DFT results

Q: What does r2SCAN give for MnFe5Ir2 in P4/mmm?
A: The bulk modulus B is 192 GPa.

Q: What does r²SCAN+rVV10 give for the NiPdSb$_{2}$(01$\bar{1}$1) surface in P$\bar{3}$m1 (ISPIN = 1)?
A: The work function is 4.71 eV.

Task: estimate the r2SCAN result for NiMo$_{4}$S$_{8}$ in P6$_{3}$mc.
Answer: average volume per atom 17.4 A^3/atom

Q: What does r2SCAN give for the MoGaB(010) surface in Cmcm?
A: The γ$_{surf}$ is 1.55 J m-2.